DFT results

Ba3Th3Ni2Zn4Si6 in C2/m by DFT-r2SCAN => enthalpy of formation -0.59 eV atom⁻¹
Y2PtSn6 in Cmmm by DFT-r2SCAN => enthalpy of formation -0.58 eV atom⁻¹